Hf<sub>2</sub>Pt<sub>2</sub>SeS<sub>7</sub>, 2D slab / PET-MAD-S 1.6+D3(BJ) (machine-learned potential) / energy of mixing from HfPtSe4 and HfPtS4 as such sheets -15.64 meV/atom